First-principles data

Task: estimate the DFT-r2SCAN result for InMo<sub>2</sub>S<sub>4</sub> (R-3m).
Answer: mean atomic volume 19.8 Å³ per atom